{"formula": "Mg4SeTe3", "sg": "R3m", "case": "(11-20) surface, 8.9 Å film", "xc": "HSE06", "calculated Eg (direct) [eV]": 3.349}
{"formula": "Sn2GaAu2(010)", "sg": "Cmc2_1", "case": "13.0 Å film", "xc": "r2SCAN", "electron work function [eV]": 4.24}
{"formula": "NiPtO2", "case": "(11-20)-oriented film, about 7 Å thick (on the ordered crystal's own axes), with Hg for the outermost Ni", "xc": "PBEsol", "electron work function [eV]": 4.44}
{"formula": "AlRhIrMg(110)", "sg": "F-43m", "case": "10.7 Å film", "xc": "HSE12s", "remark": "doubtful: it includes the strain energy of another functional's geometry", "surface energy σ [J m⁻²]": 2.19}